Simulation summary

compound, case, method, remark, defect formation energy E^f for a mid-gap Fermi level [eV], thermodynamically stable charge state at EF = E_VBM + Eg/2 [e], defect formation energy of the +4 charge state for EF at the valence band edge [eV], defect formation energy of the +3 charge state for EF at the valence band edge [eV], defect formation energy of the +2 charge state for EF at the valence band edge [eV], defect formation energy of the +1 charge state for EF at the valence band edge [eV]
rutile MgF2, "Pt interstitial, each chemical potential set to the energy per atom of the pure element", hybrid DFT (HSE06), a lower state may be missing; a hybrid suits this metal reservoir poorly; not checked against measurements, 6.75, 1, -5.20, -4.01, -2.07, 2.02